Task: estimate the HISS result for the (100) facet of Al4Ca (I4/mmm) (8.6 Å slab).
Answer: calculated electronic band gap 0.00 eV

Task: estimate the optB86b-vdW result for Al6Pd5 (C2/m) (remark: doubtful: it includes the strain energy of another functional's geometry).
Answer: formation energy per atom -0.80 eV atom⁻¹